Calculated properties

Mo replacing Al at the (211) twin in θ-phase CuAl₂, GB solute coverage = 1.36 atoms nm⁻²
functional: r2SCAN meta-GGA
remark: not checked against measurements; may include another fault beside the boundary
energy of segregation from the same kind of site in bulk CuAl₂ to the most stable site (negative if bound): -0.88 eV

amorphous In-Ga-Zn oxide (In:Ga:Zn = 3:1:2), In atom (bonded to 5 O; to 7 O without the defect; 2.63 Å from the defect) at an O vacancy (charge +2; the missing O was bonded to 2 In, 1 Ga and 1 Zn; nearest metals In at 2.0 Å, Ga at 2.1 Å, In at 2.6 Å, Zn at 2.8 Å and Zn at 3.2 Å)
functional: r2SCAN meta-GGA
remark: not checked against measurements; a learned potential made the glass; includes a lasting rearrangement of the glass; without the cell's charged background, about 0.2 eV higher per unit of positive charge; with the core hole its sign may differ
initial-state In 1s binding energy relative to the average for indium in the defect-free film: 0.30 eV
change in the atom's initial-state In 1s binding energy on introducing the defect: 0.17 eV

wurtzite Zn₀.₆₇Mg₀.₃₃O doped with Sc (8.33% of cation sites), charge-compensated by cation vacancies (4.17% of cation sites), zero stress, single Zn₂₆Mg₁₆Sc₄O₄₈ SQS, monodomain state
functional: HSE06 hybrid DFT
remark: the same calculation in r2SCAN+rVV10 missed its lab check; uncertain, as one strain is very soft; functionals disagree widely
piezoelectric modulus d33: 30.8 pm/V

amorphous In-Zn oxide (In:Zn = 2:1), Zn atom (bonded to 5 O; to 4 O without the defect; 2.40 Å from the defect) at interstitial H (charge -1; as a hydroxyl; nearest metals Zn at 2.4 Å, In at 2.5 Å, Zn at 2.8 Å, Zn at 2.8 Å and Zn at 2.9 Å)
functional: LAK on r2SCAN geometries
remark: such values missed their lab check; a learned potential made the glass; it may ionize in a larger cell; metals trap two of the electrons, and in HSE06 such forms are almost never as stable as charge +1; includes a lasting rearrangement of the glass
C_Q(⁶⁷Zn): 28.1 MHz

cubic CNb [Fm-3m, no. 225], V_Nb–Cl complex
functional: r2SCAN+rVV10 on rescaled r2SCAN geometries
remark: not checked against measurements; the small cell strains the interstitial, raising its energy
common logarithm of the vacancy content per matrix atom that puts half of the Cl in Cl–vacancy complexes at 100 °C: -70.4
common logarithm of the vacancy content per matrix atom that puts half of the Cl in Cl–vacancy complexes at 400 °C: -39.0
common logarithm of the vacancy content per matrix atom that puts half of the Cl in Cl–vacancy complexes at 800 °C: -24.5

α-quartz SiO₂(0001) with 9.7 geminal silanols per nm² after substituting F for 9.7 OH per nm², one impact of a neutral 50 eV Ar atom, θi = 0°, b = 1.19 Å from F at +1.3 Å and 1.39 Å from Si at 0 Å relative to the top, T_slab = 0 K, depth positive below the host's top atom and negative above
functional: r2SCAN molecular dynamics
remark: one trajectory, not a mean
total kinetic energy of the slab atoms after 0.8 fs: 0.00 eV
total kinetic energy of the slab atoms after 5 fs: 0.00 eV
total kinetic energy of the slab atoms after 9.2 fs: 0.02 eV
total kinetic energy of the slab atoms after 13.5 fs: 0.75 eV
total kinetic energy of the slab atoms after 18.2 fs: 6.34 eV
total kinetic energy of the slab atoms after 23.2 fs: 10.91 eV

clean Si₀.₅Ge₀.₅(001)-2×1, band of the twist of SiH2 bonded to two Si (mixed with the wag of SiH2 bonded to two Si; rock of SiH3 bonded to Si; one mode per cell) at the reacting site after the step Si2H6(g) → Si2H5* + H* (at the two atoms of one dimer (bare Si and bare Si)), 2.5 nm² surface cell
functional: r2SCAN+rVV10
remark: the product may have lower forms
ω_harm: 678 cm-1
harmonic band position after H → D exchange: 497 cm-1

a single N adatom on Al(100)
functional: r2SCAN+rVV10
remark: not checked against measurements
adatom adsorption energy, E_ads = E(slab+atom) − E(slab) − E(atom): -5.989 eV

Ni-terminated δ-Ni₂Si(100) (axes b < a < c) precovered with 2.9 PF₃ per nm² with adsorbed atomic Cl, supercell area of 1.05 nm²
functional: r2SCAN+rVV10//rev-vdW-DF2
remark: the same calculation in rev-vdW-DF2 missed its lab check on clean surfaces
adsorption energy E_ads (negative = bound): -3.57 eV
shift in adsorption energy vs. the clean surface (positive if weaker): 0.11 eV

V2N [P-31m], Sn migration by the vacancy mechanism, on V's site, paired with a vacancy of V, rich limits set by the pure elements or spontaneous vacancies, ignoring other compounds
functional: optB86b-vdW on r2SCAN geometries
remark: the same calculation in r2SCAN missed its lab check; diffusion in real samples may be far faster
Q with thermal equilibrium vacancies (V-rich limit): 5.05 eV
Q with thermal equilibrium vacancies (N-rich limit): 3.41 eV

cubic AlSb [F-43m, no. 216], tensile axis ∥ [111], all other σij = 0
functional: r2SCAN meta-GGA
transverse strain perpendicular to the loading direction and to [1-10] at 1% tensile strain: -0.2 %
transverse strain perpendicular to the loading direction and to [1-10] at 2.5% tensile strain: -0.5 %
transverse strain perpendicular to the loading direction and to [1-10] at 5% tensile strain: -0.9 %
transverse strain perpendicular to the loading direction and to [1-10] at 7.5% tensile strain: -1.2 %
transverse strain perpendicular to the loading direction and to [1-10] at 10% tensile strain: -1.5 %
transverse strain perpendicular to the loading direction and to [1-10] at 12.5% tensile strain: -1.7 %

non-crystalline In–Ga–Zn oxide with [In]:[Ga]:[Zn] = 1:4:1, O atom (neighbours Ga at 1.85 Å (which has 4 O), Ga at 1.87 Å (4 O), Ga at 1.91 Å (5 O); 2.41 Å from the defect) at an O vacancy (charge +2; the missing O was bonded to 1 In and 3 Ga; nearest metals Ga at 2.1 Å, Ga at 2.2 Å, Ga at 2.3 Å, In at 2.5 Å and Ga at 3.1 Å)
functional: r2SCAN with a full core hole
remark: such values missed their lab check; a learned potential made the glass; includes a lasting rearrangement of the glass
oxygen K-edge absorption threshold shift ΔE relative to the same atom in the absence of the defect: 0.14 eV
O K-edge XANES centroid shift (same atom, with defect minus without): -0.24 eV

initially bare Ru(10-10), after adsorbing 17.4 H per nm², 0.92 nm² cell
functional: r2SCAN+rVV10
remark: r2SCAN+rVV10's magnetism here may be an artefact
mean Bader charge of added H bonded to 3 Ru: -0.22 e
d_H-Ru (avg.), added H bound to 3 Ru: 1.882 Å

germanium (100)-(2×1) surface with one SH group and one hydrogen atom per dimer and the groups lined up on one side of the row, band of the Ge-S stretch of SH bonded to Ge (2 modes per cell) at the reacting site before the step S-H* + SiMe3(NMe2) → S-SiMe3* + HNMe2, 1.3 nm² surface cell
functional: GGA-PBEsol
average length of the stretching bonds: 2.259 Å

the reaction Si2H6* → 2 SiH3* on Ni/Si-terminated NiSi(111) precovered with 2.6 PF3 per nm², 1.16 nm² cell
functional: optB88-vdW//rev-vdW-DF2
remark: the same calculation in rev-vdW-DF2 missed its lab check on clean surfaces' barriers; the surface itself rearranges; the layer rearranges into a higher form than its reference, and a lower one may exist; any barrier to entering the layer is left out
Ea,app (from the gas-phase reactant): 0.35 eV

thermal ALD of TiSi2 on Si/Ti-terminated C54-TiSi2(131) (axes a < b < c) from Ti(N(CH3)2)3Cp, then SiH3Cl, doses: 10 Pa for 2 s then 100 Pa for 10 s, with 5 s purges
functional: a mean-field microkinetic model on RPBE//rev-vdW-DF2 (worse than guessing on published processes)
remark: this model missed its lab check; the precursor already loosens a ligand as it lands; the model has no sink for the precursor's carbon, so any that stays limits growth; saturation is unsure, as dense layers rebuild the surface; no growth of TiSi2; that may be false, as this functional puts deposition too far uphill
net growth per cycle of silicon at a deposition temperature of 400 °C: 0.00 atoms/nm²
net growth per cycle of titanium at a deposition temperature of 400 °C: 0.00 atoms/nm²

breaking of the Si-O bond in a cluster model of SiO₂, Si(OSiH₃)(OH)₂-OH, by H₃PO₄ with H₃O⁺ participation in the aqueous phase, 3 extra explicit H2O, [preassociated etchant] = 1 M, associative mechanism
functional: ωB97M-V/C-PCM//B3LYP-D4
remark: this method missed its lab check
Gibbs free energy of association of the separated reactants into the reactant complex at 25 °C: 31.6 kJ/mol
ΔG(separated reactants → TS1) for Si-O formation with 2 H transfers at 25 °C: 73.2 kJ/mol
relative Gibbs energy of intermediate 1 (adduct, 25 °C, separated reactants = 0): 48.6 kJ/mol
Gibbs free energy of the second intermediate (adduct) relative to the separated reactants at 25 °C: 45.0 kJ/mol
Gibbs free energy of TS2 (Si–O bond cleavage) relative to the separated reactants at 25 °C: 51.9 kJ/mol
ΔG(separated reactants → product complex) at 25 °C: 28.6 kJ/mol

Ni [Fm-3m], Mo migration by the vacancy mechanism, path: the lowest for long-range travel, on Ni's site, paired with a vacancy of Ni
functional: RPBE
diffusion energy barrier: 1.08 eV

amorphous In-Zn oxide (In:Zn = 1:1), Zn atom (bonded to 4 O; 3.65 Å from the defect) at interstitial H (charge -1; as H on metal; nearest metals In at 1.9 Å, Zn at 2.0 Å, In at 2.2 Å, In at 3.0 Å and In at 3.4 Å)
functional: LAK on r2SCAN geometries
remark: such values missed their lab check; a learned potential made the glass; usually not the lowest form at this charge; includes a lasting rearrangement of the glass
C_Q(⁶⁷Zn): 18.8 MHz

an O vacancy near the interface of HfO2 on GaAs(110), 4.2 Å into the amorphous HfO2 from interface 1, the upper (110) face of GaAs against HfO2, at a site bonded to 4 Hf, Fermi level at the VBM of GaAs, against O2 molecules
functional: HSE06 hybrid DFT
remark: one site in one model; not checked against measurements
ΔEf, charge state -2: 9.45 eV

solution-phase reaction SiH(CH₃)₂(OSiH₃) + H₃PO₄ → P(O)(OH)₂(OSiH(CH₃)₂) + SiH₃(OH) (solvent: water), undissociated species, c = 1 mol/L, pure H2O as implicit solvent only
functional: PBE0-D3(BJ)/SMD//B3LYP-D4
remark: checked against only a few measurements
G(products) − G(reactants) at 25 °C: 3.0 kJ/mol

InGaZnO₄ in a low-density amorphous state at 5.53 g/cm³, O atom (neighbours Ga at 1.93 Å (which has 4 O), Ga at 1.96 Å (4 O), Ga at 1.97 Å (4 O), Ga at 2.13 Å (5 O); 2.21 Å from the defect) at an O vacancy (charge +2; the missing O was bonded to 2 Ga and 1 Zn; nearest metals Ga at 1.8 Å, Zn at 2.0 Å, Ga at 2.1 Å, Ga at 3.3 Å and Ga at 3.7 Å)
functional: r2SCAN with half a core hole
remark: such values missed their lab check; a learned potential made the glass
oxygen K-edge absorption threshold shift ΔE relative to the same atom in the absence of the defect: -0.31 eV
O K-edge XANES centroid shift (same atom, with defect minus without): -0.47 eV

cubic InP [F-43m, no. 216], P-site Ga at the 90° In-core Shockley partial, Burgers vector 1/6⟨112⟩, line along ⟨110⟩, glide plane (111), core structure: glide set, with the double-period reconstruction, one defect per 16.7 Å of line
functional: r2SCAN meta-GGA
remark: this method missed its lab check in Si
segregation energy to the dislocation for charge state 0, sign chosen so that positive means attraction: 1.76 eV

w-ZnS:Cd with Cd at 16.7% of cation sites, fully relaxed Zn₄₀Cd₈S₄₈ supercell, one special quasi-random structure
functional: HSE06 hybrid DFT
remark: not checked against measurements
thickness-mode electromechanical coupling coefficient kt²: 0.4 %

a free-standing (001) film of 6 cation layers cut from α-PbO2-type (Pbcn) TiO2, indexed on a 4.5 × 5.5 × 4.9 Å cell, 2×1 cell, with 3 H2O taken up on each face per 50 Å² cell
functional: r2SCAN+rVV10
remark: this method missed its lab check
surface energy per unit area (mean of both faces, relative to the crystal and free H2O at 0 K): 0.14 J/m²
energy of adsorption on the initially bare film, per H₂O (negative when energetically favoured): -1.451 eV

HCOOH(ads) → CHOH(ads) + O(ads) on MeCp-covered Rh(211) (1.7 MeCp/nm²), supercell area of 1.78 nm²
functional: harmonic transition-state theory on optB88-vdW//rev-vdW-DF2
remark: the same calculation in rev-vdW-DF2 missed its lab check on clean surfaces' barriers; the layer has a lower arrangement that the search missed
log10 of the rate constant of the forward reaction in s⁻¹ at 200 °C: 3.1
log10 of the rate constant of the forward reaction in s⁻¹ at 300 °C: 4.6
log10 of the rate constant of the forward reaction in s⁻¹ at 400 °C: 5.7
log10 of the reverse rate constant in s⁻¹ at 300 °C, per site at unit coverages: 3.7

Sr,Nb:HfO₂, orthorhombic Pbcn, 3.12% Sr + 6.25% Nb on cation sites, fully relaxed Hf₂₉Nb₂SrO₆₄ supercell, one special quasi-random structure
functional: r2SCAN+rVV10
remark: not checked against measurements
min(apc, bpc, cpc): 4.919 Å
intermediate pseudocubic lattice parameter: 5.201 Å
maximum pseudocubic lattice parameter: 5.707 Å

non-crystalline In–Ga–Zn oxide with [In]:[Ga]:[Zn] = 3:2:1, O atom (bonded to 3 In; 2.64 Å from the defect) at interstitial H (charge -1; as H on metal; nearest metals Zn at 1.6 Å, In at 1.9 Å, In at 2.8 Å, Ga at 3.1 Å and In at 3.4 Å)
functional: r2SCAN meta-GGA
remark: such values missed their lab check; a learned potential made the glass; usually not the lowest form at this charge; includes a lasting rearrangement of the glass
¹⁷O C_Q: 5.40 MHz
EFG asymmetry parameter η: 0.41

gas-phase dissociation MgCp(iPr) → MgCp + iPr
functional: ωB97M-V//ωB97X-D3(BJ)
remark: not checked against measurements
0 K bond dissociation energy: 2.30 eV

GaN(0001) surface with 3/4 ML NH₂ and 1/4 ML NH₃ atop Ga, after substitution of Br for 2.9 NH₂ per nm², 1.05 nm² supercell
functional: r2SCAN+rVV10
remark: a rebuilt layer, which a real surface needn't reach; from a provisional projection; the polar slab has an unscreened field
mean Br-Ga ICOHP for added Br bonded to 1 Ga: -5.61 eV
ICOBI bond index of the Br–Ga bonds, averaged over added Br with Ga coordination number 1: 0.78

Ta at the coincidence-lattice interface between Rh(111) and Si-terminated 3C-SiC(111), Γ = 1/0.75 atoms/nm², 4:3 interface supercell, twisted by 30°, SiC lattice strained 0.7% and 0.7%
functional: RPBE
remark: not checked against measurements; an idealized interface, with no sites tried inside the SiC
segregation energy at the preferred site with respect to the substitutional position in bulk Rh (negative = exothermic): -0.12 eV

amorphous La₂Si₂O₇ network, reaction La-O + CH3OH → La-OCH3 + H-O of one molecule with one La-O bond, one representative bond of length 2.51 Å between the attacked La (bound to 7 O) and the departing O (bound to 1 Si and 2 La, at 97° and 136° to the bond)
functional: PBE0-D3(BJ) on r2SCAN+rVV10 geometries
remark: a learned potential made the glass; the molecule falls apart with no barrier
calculated HOMO–LUMO gap of the product cell at Γ: 6.83 eV